PW91 predicts that As3BiGa4 [Pmm2] (at a pressure of 6 GPa) has an average DOS within approximately ±0.2 eV of the Fermi level of 0.007 states/eV per atom.

WC predicts that Ge3Sn [P-4m2] (+2% (100) biaxial strain) has an average DOS within approximately ±0.2 eV of the Fermi level of 0.086 states/eV per atom.

r²SCAN gives GaInNSb [R3m] an average DOS within approximately ±0.2 eV of the Fermi level of 0.244 states/eV per atom.

LDA predicts that O4Sb2Se [C2/m] (at a pressure of 6 GPa) has an average DOS within approximately ±0.2 eV of the Fermi level of 0.357 states/eV per atom.